r²SCAN gives interstitial Co in MgZnO2 [Pmc21] (an ordered alloy) (remark: this charge state isn't settled) a Bader charge of the Co atom in charge state +3 of 1.31 e.
r²SCAN predicts that Co at the Al position in ordered In0.25Al0.75P [P-43m, No. 215] (chemically ordered alloy) (remark: this charge state isn't settled) has a Bader charge of the Co atom in charge state 0 of 0.56 e.
r²SCAN gives the Co interstitial in Aurivillius-phase strontium bismuth tantalate [Cmc2_1, No. 36] (remark: this charge state isn't settled) a Bader charge of the Co atom in charge state +2 of 1.20 e.